Calculated properties

Cr-Co-Ga compound Cr3Co7Ga6 (space group P4/mmm)
functional: DFT-r2SCAN
B_0: 171 GPa